DFT results

Formula, Symmetry, System, Functional, net spin moment [μ_B/atom]
Sr₂FeAsO₆, I4/m, in the ferromagnetic phase, LDA+U, 0.50